Simulation summary

We ran DFT-r2SCAN on vanadium copper oxide (VCuO4) in Imma (+1% uniaxial strain along [001]) and found that its average volume per atom is 10.9 A^3/atom.

When AlB3N4 in Imm2 (at 3 GPa) is calculated with rev-vdW-DF2, the conduction-band effective mass is 0.52 mₑ.